| Formula | Symmetry | System | Method | Remark | Result |
|---|---|---|---|---|---|
| wurtzite zinc oxide | P63mc, hexagonal | Rh-on-Zn substitution | r2SCAN with HSE06 band edges | less sure for a partly filled d or f shell; the host's gap may be too narrow | transition level above valence band (+2/+1) 1.11 eV; transition level below conduction band (+2/+1) 1.43 eV; transition level above valence band (+1/0) 1.41 eV; transition level below conduction band (+1/0) 1.13 eV |
| alpha-silicon nitride | - | Sb-on-Si substitution, Wyckoff position 6c, 4-fold coordinated by N, mean distance 1.74 Å, elemental reservoirs | r2SCAN with HSE06 band edges | not checked against measurements | formation energy with Fermi level in mid gap 6.57 eV; most stable charge with Fermi level in mid gap 1 e |
| MoSi2 (molybdenum disilicide) | I4/mmm, tetragonal | freestanding NW (wire axis ∥ [110], D = 0.58 nm), longitudinal transport at 300 K, one 9-atom Mo3Si6 unit per period | RPBE on rescaled r2SCAN geometries | not checked against measurements; partly reconstructed from the ideal cut | ballistic conductance (Fermi level shifted by -0.2 eV) 2.22 G₀; ballistic conductance (Fermi level shifted by -0.1 eV) 0.799 G₀; ballistic conductance (Fermi level shifted by +0.1 eV) 0.818 G₀; ballistic conductance (Fermi level shifted by +0.2 eV) 1.98 G₀ |
| a Si dangling bond (backed by two Si and one O) near the interface of HfO2/SiO2 on Si(001) | - | 0.5 Å into the Si from interface 4, the lower (001) face of Si against SiO2, total charge +1, reaction: Si-H + H in a bond of the channel → bare Si + H2 | HISS + transition-state theory with a kT/h prefactor | one path at one site in one model; the same calculation in HSE06 missed its lab check | log10 of the zero-point-corrected forward rate per second (at 125 °C) -3.8; log10 of the zero-point-corrected forward rate per second (at 400 °C) 3.3; log10 of the zero-point-corrected reverse rate per second (at 125 °C) 1.6; log10 of the zero-point-corrected reverse rate per second (at 400 °C) 6.5 |
| aqueous complex formation ([Mn(H2O)6]^2+ + HPO4^2- = [Mn(HPO4)(H2O)5] + H2O) | - | ligand, in any protonation state: phosphate | ωB97M-V/SMD//B3LYP-D4 with no outer waters | this method missed its lab check; the method's mean absolute error on like measurements is 8.1 log units | log10 of the binding constant at 25 °C 11.7; standard Gibbs energy of reaction at 25 °C -66.9 kJ/mol |
| Al3Sc (scandium trialuminide) | Pm-3m, cubic | Ir diffusion by exchange with a vacancy, substitutional on the Al site, paired with V_Al | optB86b-vdW on r2SCAN geometries | not checked against measurements | solute-vacancy binding energy (positive if they attract) -0.11 eV |
| gas-phase conversion of SiHCl3 to SiH3SiHCl2 via silylation by SiH4 with release of HCl | - | - | ωB97X-D3(BJ) | - | activation entropy at 298 K and 1 bar (from separated reactants, singlet path) -128.7 J/(mol K); zero-point contribution to the activation enthalpy (from separated reactants, singlet path) -1.0 kJ/mol |
| titanium-doped ZrO2, monoclinic P21/c polymorph, 6.25% cation-site doping | - | coherent with the (111) plane of the polar phase at -1% biaxial strain, in its own most stable orientation, one SQS supercell (Zr30Ti2O64) | LDA | not checked against measurements; the monoclinic phase is strongly distorted | shortest edge of the pseudocubic cell 5.011 Å; middle edge of the pseudocubic cell 5.119 Å; longest edge of the pseudocubic cell 5.311 Å |
| Ta2N (ditantalum nitride) | P-31m, trigonal | interstitial H, another low-energy site, H with 6 Ta and 2 N neighbors, 2.14 Å from the nearest ideal Ta lattice position | r2SCAN | - | Bader charge of H -0.64 e; Bader volume of H 4.5 Å³ |
| 4H-silicon carbide | P63mc, hexagonal | C self-interstitial, 4H polytype, charge 0, spin 1, about Cs symmetry, nucleus: C with 1 C at 1.36 Å and 2 Si at 1.78 Å, part of the defect, 1.36 Å from the atom with the most spin | HSE06 | - | principal ¹³C hyperfine value (smallest in size) -6.16 MHz; principal ¹³C hyperfine value (middle in size) -18.5 MHz; principal ¹³C hyperfine value (largest in size) 60.6 MHz; core-polarization part of the isotropic ¹³C hyperfine coupling -35.0 MHz |
| Co(0001) at full monolayer H* coverage on fcc sites | - | reaction BuSH → SBu* + H* (by S-H scission; BuSH = butanethiol), surface cell area 0.84 nm² | r2SCAN+rVV10 | - | Bader charge of the reacting Co atom at the transition state 0.31 e; Bader charge of the reacting S atom at the transition state -0.24 e; Bader charge of the reacting H atom at the transition state 0.00 e |
| the aqueous conversion of [Ce(C2O4)(H2O)6]²⁺ (square antiprismatic, singlet, ligand bound by 2 carboxyl O) to [Ce(C2HO4)(OH)(H2O)6]²⁺ (dodecahedral, singlet, ligand bound by 1 carboxyl O, protonated at carboxyl O) | - | balanced by liquid water; ligand, in any protonation state: oxalate | ωB97M-V/SMD//B3LYP-D4 with no outer waters | not checked against measurements | standard Gibbs energy change at 25 °C 13.5 kJ/mol |
| interstitial O in a stack of amorphous ZrO2 between Pt(111) electrodes | - | 1.1 Å from the electrode's outer plane at interface 1, 9.9×10¹³ per cm² | HSE06 | one site in one model; run without spin; not checked against measurements | formation energy at the electrode's Fermi level (against O2 molecules) -1.39 eV |
| gas-phase reaction CoCp(CO) + Si(NH2)(OSiH3)3 → CoH(NHSi(OSiH3)3)Cp(CO) | - | second reactant: a molecular model of an amino group on oxide; surface modeled: silicon oxynitride | r2SCAN-D4//ωB97X-D3(BJ) | not checked against measurements | reaction enthalpy at 298 K -9.7 kJ/mol |
| 180° wall between polar domains on the (10-10) plane of wurtzite Al0.917Mg0.056Ta0.028N | - | IDB*-type inversion domain wall (zigzag), one random occupation of a 216-site cell | PBEsol on r2SCAN+rVV10 geometries | not checked against measurements | wall energy 232 mJ/m²; mean barrier for the wall to move one step, held flat 485 mJ/m² |
| gaseous Ga(MeCp)Me2⁻ | - | doublet, anion of: dimethyl(methylcyclopentadienyl)gallium | ωB97X-D3(BJ) | - | Hirshfeld charge on the Ga atom 0.17 e; Hirshfeld charge on the methylcyclopentadienyl ligand -0.57 e; least positive Hirshfeld charge on one methyl ligand -0.31 e; most positive Hirshfeld charge on one methyl ligand -0.29 e; Hirshfeld spin population on the Ga atom 0.65; Hirshfeld spin population on the methylcyclopentadienyl ligand 0.16 |
| Y2Pd2In | P4/mbm | r2SCAN structure | r2SCAN + Boltzmann transport with a constant mean free path | this method missed its lab check; a component's sign depends on the scattering that is assumed; the bands' parts of the mean Hall coefficient nearly cancel, so unequal scattering could change even its sign | ordinary weak-field Hall coefficient at 295 K (negative if electron-like) (field along a) 2.04 ×10⁻¹⁰ m³/C; ordinary weak-field Hall coefficient at 295 K (negative if electron-like) (field along c) -5.78 ×10⁻¹⁰ m³/C; ordinary weak-field Hall coefficient at 295 K (negative if electron-like) (averaged over directions) -0.563 ×10⁻¹⁰ m³/C |
| the Σ37 (750)[001] symmetric tilt grain boundary in bcc W | - | - | PBEsol + Landauer transport | the same calculation in r2SCAN missed its lab check | specific resistance 1.13 fΩ m²; mean electron reflection probability 50.5 %; Landauer conductance per area 0.4482 ×10¹⁵ S/m² |
| In-Ga-Zn oxide (amorphous, 3:1:2 metal atomic ratio) | - | Ga atom (bonded to 4 O at 1.83 to 1.89 Å), quenched sample no. 1, free of defects | r2SCAN | such values missed their lab check; a learned potential made the glass | quadrupole coupling C_Q of ⁷¹Ga -15.3 MHz; field-gradient asymmetry η 0.54 |
| CHOH adsorbed on the (110) face of molybdenum already covered with 2.3 cyclopentadienyl ligands per square nanometer | - | supercell area of 1.75 nm² | RPBE//rev-vdW-DF2 | the same calculation in rev-vdW-DF2 missed its lab check on clean surfaces; an adsorbed state may be short-lived; the clean surface's cell may differ in width | change in adsorption energy from the clean surface (positive if weaker) 0.23 eV |
| aqueous cleavage of the Si-O bond of Si(OH)-O at a corner of the cube Si8O12, whose other corners bear H (a cluster model of SiO2) by water | - | in neat water with 3 additional explicit waters, associative route | PBE0-D3(BJ)/SMD//B3LYP-D4 | this method missed its lab check; the change with temperature is unreliable | log10 of the Eyring rate per bond in s⁻¹ (80 °C, in pure water) -3.1; log10 of the Eyring rate per bond in s⁻¹ (160 °C, in pure water) -1.9 |
| α-quartz SiO2 | P3221 | vacancy of O next to a vacancy of Si, net spin 0 μB at charge 0 and 1 μB at charge -1, in a metastable form at charge -1 | HSE06 + one-dimensional multiphonon theory | a lower electronic state was found; the carrier changes its orbital on the way; one vibration describes it poorly; from an extrapolated curve; other routes probably dominate; such values missed their lab check badly, and real capture can be far faster | direct multiphonon capture cross-section at 300 K (electron capture at charge 0) 6.4e-18 cm²; direct multiphonon capture cross-section at 150 K (electron capture at charge 0) 9.5e-18 cm²; direct multiphonon capture cross-section at 450 K (electron capture at charge 0) 4.8e-18 cm²; direct multiphonon capture coefficient at 300 K (electron capture at charge 0) 1.1e-10 cm³/s; activation energy of the capture cross-section near 300 K (electron capture at charge 0) -0.02 eV |
| In-Ga-Zn oxide (amorphous, 1:3:2 metal atomic ratio) | - | Ga atom (bonded to 5 O at 1.88 to 1.97 Å), quenched sample no. 5, free of defects | HSE06 on r2SCAN geometries | such values missed their lab check; a learned potential made the glass | quadrupole coupling C_Q of ⁷¹Ga 11.5 MHz |
| initially bare Cu(100), after adsorbing 7.9 N per nm² | - | reaction NH3(g) → N(surface) + 3/2 H2(g), 1.01 nm² cell | r2SCAN+rVV10 | this method missed its lab check | mean reaction energy (from zero up to this coverage) 1.05 eV |